{"formula": "4H-SiC", "case": "Ti–Mg complex (TiSi–MgSi), 4H polytype, charge -2, C1 symmetry, local vibrational mode: the 4th highest of 5, mostly of atoms other than the defect's Mg, in a phonon gap", "xc": "r2SCAN meta-GGA", "remark": "its lab check passed, but had no case like this", "²⁴Mg → ²⁶Mg isotope shift of the harmonic frequency (defect Mg atom substituted) [cm⁻¹]": -1.6}